## a Si dangling bond (backed by two O and one Si) near the interface of SiO2 on Si(111), 1.4 Å into the amorphous SiO2 from interface 1, total charge 0, reaction: Si-H + H′2 → Si-H′ + HH′
HSE06 + transition-state theory with a kT/h prefactor results
remark: one path at one site in one model; this method missed its lab check
log10(k<sub>f</sub>/s⁻¹) with zero-point energy correction at 125 °C: -12.6
log10(k<sub>f</sub>/s⁻¹) with zero-point energy correction at 400 °C: -1.9
log10 k_−1 (k_−1 in s⁻¹, reverse step, ZPE-corrected) at 125 °C: -12.6
log10 k_−1 (k_−1 in s⁻¹, reverse step, ZPE-corrected) at 400 °C: -1.9

## non-crystalline Ga-Zn oxide of metal composition Ga:Zn = 2:1, O atom (bonded to 3 Ga; 3.53 Å from the defect) at an O vacancy holding one H (charge +1; as H on metal; the missing O was bonded to 3 Ga; nearest metals Ga at 1.6 Å, Ga at 2.2 Å, Ga at 2.7 Å, Zn at 3.2 Å and Ga at 3.5 Å)
r2SCAN meta-GGA results
remark: not checked against measurements; a learned potential made the glass; without the cell's charged background, about 0.2 eV higher per unit of positive charge; with the core hole its sign may differ
O 1s binding energy shift in the initial-state approximation, relative to the O mean in the pristine film: 0.31 eV
change in the atom's initial-state O 1s binding energy on introducing the defect: -0.11 eV

## pristine (001) facet of monoclinic-phase ZrO<sub>2</sub>, etch step *OH + *OH → *O + H2O(g) (H2O forming from OH and a neighbouring OH; once the site has reacted with 2 HCl), 1.07 nm² supercell
r2SCAN+rVV10 results
remark: the initial surface may have a lower form; the surface is metastable, as it has a lower form
zero-point correction to the activation barrier: -0.09 eV
ΔZPE of reaction to the separated products: -0.09 eV

## the reaction SiH3Cl* → SiH2Cl* + H* on Si-terminated TaSi2(10-12) precovered with 7.9 CH3O per nm², 1.53 nm² cell
r2SCAN+rVV10//rev-vdW-DF2 results
remark: the same calculation in rev-vdW-DF2 missed its lab check on clean surfaces' barriers; the surface itself rearranges; an adsorbed state may be short-lived; it may split as it lands; the layer has a lower arrangement that the search missed; the saddle has no imaginary mode on a rigid slab; the search may have missed a lower arrangement of the layer; may include a further rebuilding of the surface; the saddle is mainly another motion than the bond's breaking
energy barrier for the surface reaction from the adsorbed initial state: 0.36 eV

## non-crystalline Ga-Zn oxide of metal composition Ga:Zn = 5:1, O atom (bonded to 3 Ga and 1 Zn at 1.87 to 2.42 Å), non-defective cell, melt-quench realization 6
LAK on r2SCAN geometries results
remark: such values missed their lab check; a learned potential made the glass
oxygen-17 quadrupolar coupling C_Q: 4.61 MHz

## alpha-Al2O3 (R-3c), Ga on Al's site next to La on Al's site, charge +1, spin 1/2, about C1 symmetry, nucleus: Ga with 5 O at 1.82 to 2.12 Å, part of the defect, 2.36 Å from the atom with the most spin
r2SCAN on HSE06 geometries results
remark: the isotropic part lacks core polarization; in a test radical the isotropic part was over 25% off the all-electron value
Fermi contact term for ⁶⁹Ga: -44.8 MHz
Ga-69 dipolar hyperfine constant A<sub>dip</sub> (A∥ = A<sub>iso</sub> + 2A_dip): -1.28 MHz

## hexagonal La<sub>2</sub>O<sub>3</sub> (P-3m1), nitrogen dopant on an oxygen site paired with a fluorine dopant on an oxygen site (N<sub>O</sub>–F<sub>O</sub>), charge 0, at a 6-fold site of O and a 4-fold site of O, Cs symmetry, atom: the defect's F, with 6 La, 5 O and 1 N as neighbours
r2SCAN meta-GGA results
single-atom spring constant k<sub>max</sub> along the stiffest direction with all other atoms clamped: 3.53 eV/Å²
on-site force constant along the intermediate principal axis (all other atoms fixed): 2.74 eV/Å²
minimum principal value of the onsite force-constant tensor Φ<sub>ii</sub> (all other atoms clamped): 2.53 eV/Å²

## W(734) slab (Im-3m), vicinal to (211), no surface reconstruction
DFT (PBEsol) results
remark: not checked against measurements
vacuum work function: 4.44 eV
experiment: W (bcc, Im-3m): work function = 4.55 eV (apparent work function, thermionic emission)

## amorphous SiO<sub>2</sub> with 4.1 F atoms/nm², N atom (bonded to 2 H and C, and to Si of the surface) of intact adsorbed BuNH2, surface coverage 0.69 nm⁻²
PBEsol ΔSCF on r2SCAN+rVV10 geometries results
remark: not checked against measurements; one small patch, and a learned potential made the glass; the surface is metastable, as it has a lower form
core-level N 1s binding-energy shift (relative to N bonded to 2 H and C in gaseous BuNH2): 2.43 eV

## the reaction chd* → cyclo[CH2CHCHCHCHCH]* + H* on Ru(0001) precovered with 5.9 Cl per nm², 1.02 nm² cell, chd: 1,3-cyclohexadiene
harmonic transition-state theory on r2SCAN+rVV10//rev-vdW-DF2 results
remark: the same calculation in rev-vdW-DF2 missed its lab check on clean surfaces' barriers; any barrier to entering the layer is left out
log10(reaction probability per collision from the gas) at 300 °C, site blocking by the layer ignored: 0.0

## bare Pt(111) slab, C atom (in C4H10AlO; bonded to 3 H and C; one of 2 alike) of the adsorbed product of the step AlMe2(OiPr) → AlMe(OiPr)* + Me*, surface coverage 0.94 nm⁻²
r2SCAN ΔSCF on r2SCAN+rVV10 geometries results
remark: its lab check passed, but had no case like this; the program warned about the relaxation's electronic state; the product may have lower forms
C 1s binding energy (referenced to the Fermi level, calibrated to one measured line): 283.95 eV

## polar orthorhombic (Pca21) Hf<sub>0.5</sub>Zr<sub>0.5</sub>O<sub>2</sub> with Lu on 6.25% of the cation sites and compensating vacancies on 1.56% of the O sites, ε<sub>xx</sub> = ε<sub>yy</sub> = -2% referred to the polar phase's (111) plane, this phase's own lowest-energy orientation, one SQS realization, Hf<sub>15</sub>Zr<sub>15</sub>Lu<sub>2</sub>O<sub>63</sub>
DFT (PBEsol) results
remark: not checked against measurements
shortest edge length of the pseudo-cubic unit cell: 5.020 Å
middle pseudocubic lattice parameter: 5.050 Å
longest pseudocubic lattice constant: 5.198 Å

## aqueous conversion of [ReO3(C3H3O4)(H2O)2] (distorted octahedral, singlet, ligand bound by 1 carboxyl O, protonated at carboxyl O) to [ReO3(C3H3O4)(H2O)] (octahedral, singlet, ligand bound by 2 carboxyl O, protonated at carboxyl O), balanced by liquid water; ligand, in any protonation state: malonate
LC-ωPBE-D3(BJ)/SMD//B3LYP-D4 with no outer waters results
remark: not checked against measurements
standard-state Gibbs free energy change (25 °C): -5.2 kJ/mol

## aqueous cleavage of the Si-O bond of SiF-O at a corner of the prism Si6O9, on the edge between its two triangles, whose other corners bear H (a cluster model of SiO2) by HF with H3O⁺, with 3 extra water molecules treated explicitly, 1 mol L⁻¹ preassembled etchant, via an associative pathway
ωB97M-V/C-PCM//B3LYP-D4 results
remark: this method missed its lab check
overall free-energy barrier ΔG‡ (25 °C, largest climb from the reactants or any earlier minimum): 72.2 kJ/mol
per-bond log10 TST rate (rate in s⁻¹) for 1 M preassociated etchant at T = 25 °C: 0.1

## the reaction IrCl(CO)3* → IrCl(CO)2* + CO* on Si-terminated IrSi(011) (axes b < a < c) precovered with 10.2 H per nm², 1.57 nm² cell
harmonic transition-state theory on r2SCAN+rVV10//rev-vdW-DF2 results
remark: the same calculation in rev-vdW-DF2 missed its lab check on clean surfaces' barriers; the layer rearranges into a higher form than its reference, and a lower one may exist; may be too fast, as any rise to the separated fragments isn't counted
decadic logarithm of the forward rate coefficient in s⁻¹ at 200 °C: 12.5
decadic logarithm of the forward rate coefficient in s⁻¹ at 300 °C: 12.5
decadic logarithm of the forward rate coefficient in s⁻¹ at 400 °C: 12.5
log10(reaction probability per collision from the gas) at 300 °C, site blocking by the layer ignored: 0.0

## bare Ir(111), band of the C-H stretch of CH3 bonded to N (the lower in wavenumber of 2 such; 3 modes per cell) at the reacting site after the step Hf(NMe2)4 → Hf(NMe2)3* + NMe2*, 1.0 nm² cell
DFT (PBEsol) results
remark: the product may have lower forms
bond length averaged over the stretching bonds: 1.119 Å

## clean β-Ga<sub>2</sub>O<sub>3</sub>(010) slab, C atom (in C2H5Zn; bonded to 2 H, C and Zn) of reacted ZnEt2 (split into C2H5Zn (on Ga and O) and C2H5 (on Ga)), surface coverage 0.73 nm⁻²
HSE06 ΔSCF on r2SCAN+rVV10 geometries results
remark: not checked against measurements; the surface is metastable, as it has a lower form; other products may be lower
core-level C 1s binding-energy shift relative to C bonded to 2 H, C and Zn in gaseous ZnEt2: 1.31 eV

## atomic Ni adsorbed on Al/Ni-terminated NiAl(110) precovered with 4.3 Al(CH3) per nm², 0.94 nm² cell
RPBE//rev-vdW-DF2 results
remark: the same calculation in rev-vdW-DF2 missed its lab check on clean surfaces
formation energy against Ni(s): -0.52 eV
ΔΔE_ads vs. clean surface (positive = weaker binding): -1.38 eV

## Ir_i in a-SiOCN:H (11% H), for q = +2, averaged over cells with only the lowest-energy site of each counted
r2SCAN meta-GGA results
remark: this method missed its lab check; the glass is a bond-switching model
first-neighbour distance of the Ir atom: 2.02 Å

## titanium silicide (TiSi<sub>2</sub>) (Fddd), vanadium dopant on a titanium site, rich limits from the elemental reference phases or the onset of spontaneous vacancy formation, neglecting secondary compound phases
optB86b-vdW on r2SCAN geometries results
remark: not checked against measurements
solution energy of V under Ti-rich conditions, relative to bulk V: 0.35 eV
solution energy of V under Si-rich conditions, relative to bulk V: -1.30 eV

## a-InGaZnO (In:Ga:Zn = 2:1:3), Ga atom (bonded to 4 O; 3.72 Å from the defect) at an O vacancy (charge +2; the missing O was bonded to 3 In and 1 Zn; nearest metals In at 2.3 Å, In at 2.3 Å, In at 2.4 Å, Zn at 2.8 Å and Zn at 3.3 Å)
r2SCAN meta-GGA results
remark: not checked against measurements; a learned potential made the glass; without the cell's charged background, about 0.2 eV higher per unit of positive charge; with the core hole its sign may differ
Ga 1s binding energy shift in the initial-state approximation, relative to the Ga mean in the pristine film: 0.09 eV
change in the atom's initial-state Ga 1s binding energy on introducing the defect: 0.09 eV

## Cl diffusion along the coincidence interface of Ir(111) with N-terminated TiN(111), matched at 16:13 surface cells, rotated by 13.9°, TiN strained by 0.8% and 0.8%
r2SCAN meta-GGA results
remark: this method missed its lab check; an idealized interface
activation energy for diffusion along [-101] (including any defect formation energy): 2.46 eV
activation energy for diffusion along [1-21] (including any defect formation energy): 2.46 eV
change in diffusion activation energy from bulk to boundary (direction of lowest activation energy): -0.73 eV
difference between grain-boundary and bulk activation energies plus segregation energy (lowest-barrier direction): -4.51 eV

## one chlorine atom introduced into the amorphous Al<sub>60</sub>Ti<sub>40</sub> structure, in one cell, at the highest saddle of the easiest endless path, with nearby atoms Ti 2.29, Ti 2.30, Ti 2.32, Al 2.39, Al 2.40 Å away, without zero-point energy
RPBE on rescaled r2SCAN geometries results
remark: not checked against measurements; the glass itself settled at a site, which makes this unsure; a most stable site has a host atom moved to another place, and a lower one may have been missed; the chain of hops may not join up in DFT; for H in metallic glasses such barriers are mostly above the measured ones; a learned potential made the glass
diffusion barrier: 2.08 eV

## CaCu9Cd2 (P4/mbm), r2SCAN structure
DFT (PBEsol) results
ρλ along the a axis at constant λ: 10.2 ×10⁻¹⁶ Ω m²
c-axis ρ₀λ figure of merit in the constant-mean-free-path approximation: 13.1 ×10⁻¹⁶ Ω m²
resistivity times electron mean free path (same λ for all states, from the directional mean of the conductivity): 11.0 ×10⁻¹⁶ Ω m²